Simulation summary

When GeMgO2S2Zn2 [Pmm2] is calculated with GGA-PBEsol (remark: doubtful: the cell and its end members may not have kept one structure), the energy of mixing from MgGeZn2O4 and MgGeZn2S4 in the Pmm2 structure is 38.13 meV/atom.